Computed values

formula; system; functional; E_vac − E_VBM [eV]
Ge2Sc2Se5; two-dimensional crystal, biaxial in-plane strain ε = +2%; LDA; 6.1